Q: What does HSE06 give for Au_Al in aluminum arsenide?
A: The d_min(Au–As), q = +1 is 2.48 angstrom, the Au dopant offset from the lattice site at q = +1 is 0.13 angstrom, the d_min(Au–As), q = 0 is 2.48 angstrom, the Au dopant offset from the lattice site at q = 0 is 0.20 angstrom, the d_min(Au–As), q = -1 is 2.49 angstrom and the Au dopant offset from the lattice site at q = -1 is 0.10 angstrom.